{"formula": "W2O5", "sg": "C2/c", "xc": "r2SCAN+U", "mean atomic volume [Å^3/atom]": 11.8}